DFT results

Crystal	Space group	Theory	Incompressibility [GPa]
Cu₂PaRbS₄	#12	r2SCAN	31
ordered Mg₀.₅Hg₀.₅O	#166	r2SCAN+rVV10	112
BF₇Sn₂	#62	r2SCAN+rVV10	21
Cs₂CuI₅Pd	#123	r2SCAN	17